Calculations on Ag2UBr6 [R-3] with DFT-HSE06 yield a theoretical least direct gap of 2.82 eV. Calculations on ZnLu2Se4 [Fd-3m] with r2SCAN+SOC yield a valence split off energy of 0.44 eV, a valence spin splitting of 0.00 meV, a valence spin splitting coefficient α of 0.00 eV Å, a conduction spin splitting of 0.00 meV and a conduction spin splitting coefficient α of 0.00 eV Å. With DFT-r2SCAN, we obtain for lithium ditungstate (Li2W2O7) [P-1] an elastic constant (C44) of 32.8 GPa, an elastic constant (C55) of 39.1 GPa, an elastic constant (C66) of 26.1 GPa, an elastic constant (C14) of -0.3 GPa, an elastic constant (C15) of 6.8 GPa and an elastic constant (C16) of -3.5 GPa. With DFT-r2SCAN, we obtain for Al4PtNi15 [P4/mmm] a resistivity times mean free path along worst axis of 22.4 ×10⁻¹⁶ Ω m² and a spin polarisation of current of 28 %.